Q: What does RPBE give for Si substituting for Al at the Σ3 (112)[1-10] symmetric tilt grain boundary in CsCl-type NiAl (areal solute density 1.24 atoms/nm²) (remark: not checked against measurements)?
A: The segregation energy from the same sort of site in bulk NiAl (negative if bound) (most stable site) is -0.11 eV.